DFT results

vdW-DF-cx gives Re₂SSe₃ (P3m1, trigonal) a density of electronic states g(E) within roughly 0.2 eV on either side of the Fermi level of 0.728 states/eV per atom.

GGA-PBEsol predicts that Al1 As1 Ga1 N1 (Pmm2) (keeping the GaAlNSb lattice) has a density of electronic states g(E) within roughly 0.2 eV on either side of the Fermi level of 0.273 states/eV per atom and a Fermi velocity averaged over the Fermi surface of 7.416 10⁵ m/s.